Simulation summary

1. Hf2WTiO8 [Pm], N substituting for O (site 6 of 8), 1 in 16: DFT (r2SCAN) (remark: doubtful) substitution energy 2.53 eV